Compound & Symmetry & System & Method & Result \\
\hline
Mg3PdCu & Cmcm & (100) surface, 8.9 Å film & r2SCAN meta-GGA & mean distance to the nearest neighbour 2.645 Å; distance between the film's outermost nuclei 6.980 Å; shortest distance between two atoms 2.581 Å \\
CdSnGe2O6(001) & C2/c, monoclinic & film thickness 10.5 Å & DFT (PBEsol) & mean distance to the nearest neighbour 1.830 Å; distance between the film's outermost nuclei 9.736 Å; shortest distance between two atoms 1.729 Å \\
PtAg2Cu3(11-20) & R3m, rhombohedral & film thickness 5.4 Å & r2SCAN meta-GGA & mean distance to the nearest neighbour 2.515 Å; distance between the film's outermost nuclei 4.316 Å; shortest distance between two atoms 2.411 Å \\
TiNiSi(10-10) & P-62m, hexagonal & film thickness 5.2 Å & r2SCAN meta-GGA & mean distance to the nearest neighbour 2.401 Å; distance between the film's outermost nuclei 4.250 Å; shortest distance between two atoms 2.331 Å \\
Y2IrNi(010) & Amm2, orthorhombic & film thickness 11.6 Å & r2SCAN meta-GGA & mean distance to the nearest neighbour 2.650 Å; distance between the film's outermost nuclei 9.738 Å; shortest distance between two atoms 2.395 Å \\
Ba2Pt2In(010) & C2/c, monoclinic & film thickness 12.4 Å & r2SCAN meta-GGA & mean distance to the nearest neighbour 2.878 Å; distance between the film's outermost nuclei 11.34 Å; shortest distance between two atoms 2.628 Å \\
LaPt2B2C & I4/mmm & (100) surface, 5.8 Å film & r2SCAN meta-GGA & mean distance to the nearest neighbour 1.923 Å; distance between the film's outermost nuclei 3.994 Å; shortest distance between two atoms 1.466 Å \\
RuPt(11-20) & R-3m, rhombohedral & film thickness 5.4 Å & r2SCAN meta-GGA & mean distance to the nearest neighbour 2.565 Å; distance between the film's outermost nuclei 3.956 Å; shortest distance between two atoms 2.537 Å \\
Co3PtNi2(11-20) & P3m1, trigonal & film thickness 7.7 Å & r2SCAN meta-GGA & mean distance to the nearest neighbour 2.376 Å; distance between the film's outermost nuclei 6.933 Å; shortest distance between two atoms 2.289 Å \\
Ir2Ni & - & (001) thin film, roughly 12 Å in thickness, a {110} face of the cubic parent, outermost iridium substituted with palladium & DFT (PBEsol) & mean distance to the nearest neighbour 2.576 Å; height between the outermost atoms 10.35 Å; distance from a replaced site to the nearest atom of the rest of the film 2.571 Å \\
LaIrGa3(100) & I4mm, tetragonal & film thickness 6.4 Å & r2SCAN meta-GGA & mean distance to the nearest neighbour 2.624 Å; distance between the film's outermost nuclei 4.677 Å; shortest distance between two atoms 2.450 Å \\
CsAuC2 & P4/mmm & (110) surface, 16.7 Å film & HSE06 hybrid DFT & mean distance to the nearest neighbour 1.971 Å; distance between the film's outermost nuclei 13.61 Å; shortest distance between two atoms 1.235 Å \\
Zr3IrGa5(10-10) & P-62m, hexagonal & film thickness 17.2 Å & r2SCAN meta-GGA & mean distance to the nearest neighbour 2.618 Å; distance between the film's outermost nuclei 15.96 Å; shortest distance between two atoms 2.532 Å \\
WRu2Zn(110) & Fm-3m, cubic & film thickness 8.6 Å & r2SCAN meta-GGA & mean distance to the nearest neighbour 2.529 Å; distance between the film's outermost nuclei 7.135 Å; shortest distance between two atoms 2.494 Å \\
NiAgCu5(11-20) & R3m, rhombohedral & film thickness 5.2 Å & r2SCAN meta-GGA & mean distance to the nearest neighbour 2.440 Å; distance between the film's outermost nuclei 4.464 Å; shortest distance between two atoms 2.344 Å \\
Co3Pt3Ni(11-20) & R3m, rhombohedral & film thickness 4.0 Å & DFT (PBEsol) & mean distance to the nearest neighbour 2.409 Å; distance between the film's outermost nuclei 2.672 Å; shortest distance between two atoms 2.171 Å \\
Y2CuTe & Cmcm & (001) surface, 8.7 Å film & r2SCAN meta-GGA & mean distance to the nearest neighbour 2.849 Å; distance between the film's outermost nuclei 7.153 Å; shortest distance between two atoms 2.495 Å \\
Ba4TeI4(110) & C2/m, monoclinic & film thickness 9.2 Å & r2SCAN meta-GGA & mean distance to the nearest neighbour 3.422 Å; distance between the film's outermost nuclei 8.348 Å; shortest distance between two atoms 3.370 Å \\
CdAlSbSe(11-20) & R3m, rhombohedral & film thickness 6.5 Å & HSE06 hybrid DFT & mean distance to the nearest neighbour 2.521 Å; distance between the film's outermost nuclei 4.905 Å; shortest distance between two atoms 2.356 Å \\
USeTe & Pnma & (110) surface, 7.3 Å film & DFT (PBEsol) & mean distance to the nearest neighbour 2.850 Å; distance between the film's outermost nuclei 7.433 Å; shortest distance between two atoms 2.702 Å \\
Pd6CuAl2 & Fmmm & (100) surface, 6.0 Å film & r2SCAN meta-GGA & mean distance to the nearest neighbour 2.511 Å; distance between the film's outermost nuclei 4.148 Å; shortest distance between two atoms 2.480 Å \\
Ta4N5 & - & (100) thin film, thickness ~14 Å, O replacing the outermost N atoms & DFT (PBEsol) & mean distance to the nearest neighbour 2.060 Å; height between the outermost atoms 12.92 Å; distance from a replaced site to the nearest atom of the rest of the film 2.143 Å \\
Sc2RuBi & P4/mmm & (110) surface, 9.2 Å film & r2SCAN meta-GGA & mean distance to the nearest neighbour 2.819 Å; distance between the film's outermost nuclei 7.534 Å; shortest distance between two atoms 2.544 Å \\
La3AuS6(110) & P-1, triclinic & film thickness 10.7 Å & HSE06 hybrid DFT & mean distance to the nearest neighbour 2.576 Å; distance between the film's outermost nuclei 9.704 Å; shortest distance between two atoms 2.352 Å \\
Ti4MoN4(100) & I4/m, tetragonal & film thickness 6.6 Å & r2SCAN meta-GGA & mean distance to the nearest neighbour 1.993 Å; distance between the film's outermost nuclei 5.995 Å; shortest distance between two atoms 1.939 Å \\
La6PS5 & C2/m & (010) surface, 6.2 Å film & r2SCAN meta-GGA & mean distance to the nearest neighbour 2.889 Å; distance between the film's outermost nuclei 4.180 Å; shortest distance between two atoms 2.822 Å \\
wurtz-stannite Ag2ZnSiS4(010) & - & film thickness 13.8 Å & HSE06 hybrid DFT & mean distance to the nearest neighbour 2.250 Å; distance between the film's outermost nuclei 11.83 Å; shortest distance between two atoms 2.128 Å \\
Pt2Sn3(10-11) & R-3c, rhombohedral & film thickness 5.6 Å & r2SCAN meta-GGA & mean distance to the nearest neighbour 2.642 Å; distance between the film's outermost nuclei 3.056 Å; shortest distance between two atoms 2.614 Å \\
LiLa2NbO6 & P21/c & (010) surface, 11.5 Å film & HSE06 hybrid DFT & mean distance to the nearest neighbour 2.026 Å; distance between the film's outermost nuclei 10.76 Å; shortest distance between two atoms 1.842 Å \\
Sr2AgAl & P21/m & (010) surface, 4.7 Å film & r2SCAN meta-GGA & mean distance to the nearest neighbour 2.889 Å; distance between the film's outermost nuclei 2.463 Å; shortest distance between two atoms 2.464 Å \\
half-Heusler HfPtPb(110) & - & film thickness 9.1 Å & r2SCAN meta-GGA & mean distance to the nearest neighbour 2.717 Å; distance between the film's outermost nuclei 7.648 Å; shortest distance between two atoms 2.589 Å \\
ordered Rb0.5Li0.5Br(100) & Immm, orthorhombic & film thickness 6.4 Å & HSE06 hybrid DFT & mean distance to the nearest neighbour 2.674 Å; distance between the film's outermost nuclei 4.282 Å; shortest distance between two atoms 2.383 Å \\